First-principles data

## aqueous [ReOF5(H2O)], pentagonal bipyramidal, singlet
B3LYP-D4/C-PCM with no outer waters results
O-H bond length of the most positive H: 0.978 Å
zero-point energy: 108.1 kJ/mol
coordination number of Re: 7

## [Fe(NO$_3$)(H$_2$O)$_5$]²⁺ dissolved in water, pentagonal bipyramidal, sextet, ligand bound by 2 O; ligand, in any protonation state: nitrate
B3LYP-D4/C-PCM with no outer waters results
O-H bond length of the most positive H: 0.974 Å
zero-point energy: 369.7 kJ/mol
coordination number of Fe: 7